Formula	Symmetry	System	Functional	Remark	p contribution to the site's PAW-sphere spin magnetisation [electrons]
sapphire (aluminum oxide)	-	carbon substitutional on aluminum paired with an yttrium substitutional on aluminum, charge 0, spin 1/2, about C1 symmetry, nucleus: O with 4 Al at 1.85 to 1.98 Å, 2.5 Å from the atom with the most spin	HSE	-	0.016
HfO2	Pca21	Y on Hf's site next to a vacancy of O, charge +2, spin 1/2, on the O site with 3 Hf at a mean 2.10 Å, about C1 symmetry, nucleus: O with 2 Hf at 2.11 to 2.13 Å, 1 O at 2.30 Å and 1 Y at 2.34 Å, with the most spin	HSE	the electron may be partly the host's own	0.489
monoclinic zirconium dioxide	-	sulfur substitutional on oxygen, charge +3, spin 1/2, on the O site with 3 Zr at a mean 2.09 Å, about C1 symmetry, nucleus: O with 4 Zr at 2.07 to 2.30 Å, 2.61 Å from the atom with the most spin	HSE	this charge is never the stable one	0.012
2H-aluminum nitride	-	calcium substitutional on aluminum paired with a scandium substitutional on aluminum, charge +1, spin 1, about Cs symmetry, nucleus: N with 4 Al at 1.86 to 1.91 Å, 2.79 Å from the atom with the most spin, mean of 2 alike	HSE	-	0.045
cubic yttria	-	oxygen self-interstitial paired with the oxygen self-interstitial, charge +1, spin 1/2, about C1 symmetry, nucleus: O with 4 Y at 2.27 to 2.32 Å, 2.68 Å from the atom with the most spin	HSE	-	0.024